First-principles data

Task: estimate the PBEsol result for the (010) facet of PdIn2 in I4/mmm (7.3-Å-thick slab) (remark: doubtful).
Answer: average DOS within approximately ±0.2 eV of the Fermi level 0.342 states/eV per atom

Q: What does LDA give for the (010) facet of VCoSi in Pnma (3.5-Å-thick slab) (remark: doubtful)?
A: The average DOS within approximately ±0.2 eV of the Fermi level is 0.844 states/eV per atom.

Task: estimate the PBEsol result for PbGeSi4N8 in Pm (remark: doubtful: the cell and its end members may not have kept one structure).
Answer: ΔH_mix relative to GeSi2N4 (Pm) and PbSi2N4 (Pm) 36.46 meV/atom

Task: estimate the PBEsol result for the (001) facet of AuCuFe2Bi2 in P-4m2 (15.2-Å-thick slab).
Answer: work function Φ 3.80 eV

Task: estimate the WC result for a neutral vacant C site (site 1 of 3) in LiBC5 in Amm2 (supercell size: 28 atoms).
Answer: average DOS within approximately ±0.4 eV of the Fermi level 0.101 states/eV per atom

Q: What does MS2 give for a neutral Ge vacancy (site 4 of 4) in SnGe2N4 in Pm (28-atom cell, from the pure elements) (remark: doubtful: it includes the strain energy of another functional's geometry)?
A: The formation energy E_f is 7.63 eV.

Task: estimate the PBE result for TiSiC2 in P63mc.
Answer: min. optical phonon freq. at Γ (imag. as negative) 81.30 cm-1

Task: estimate the MEAM (force field) result for the (110) facet of CoCu2 in I4/mmm (3.5-Å-thick slab).
Answer: surface energy per unit area 1.51 J/m^2